DFT results

[DFT-r2SCAN] Si (No. 227), nickel replacing silicon at the Shockley partial of 90° character, Burgers vector 1/6⟨112⟩, line along ⟨110⟩, glide plane (111), core structure: glide set, with the double-period reconstruction, one defect per 15.4 Å of line (remark: not checked against measurements): Fermi level above the bulk VBM at which the defect at the core changes between charge states 0 and -1 = 0.46 eV, Fermi level above the bulk VBM at which the defect in the bulk changes between charge states +1 and 0 = 0.09 eV, Fermi level above the bulk VBM at which the defect in the bulk changes between charge states 0 and -1 = 0.42 eV
[DFT-r2SCAN] SiC (No. 186), Ti_Si at the Si core of the vacancy-type Frank partial dislocation, 4H, 1/4[0001] Burgers vector, ⟨11-20⟩ line, (0001) fault, lowest core configuration found, one defect per 12.3 Å of dislocation line (remark: not checked against measurements): Fermi level above the bulk VBM at which the defect at the core changes between charge states +1 and 0 = 0.66 eV
[HSE06 on r2SCAN geometries] GaAs (No. 216), substitutional C on the Ga site at the Ga-core 30° Shockley partial, Burgers vector 1/6⟨112⟩, line along ⟨110⟩, glide plane (111), core structure: glide set, with its core atoms paired along the line, one defect per 16.0 Å of line (remark: not checked against measurements; includes the potential of a charged line, which depends on the cell): Fermi level above the bulk VBM at which the defect at the core changes between charge states +1 and 0 = 1.08 eV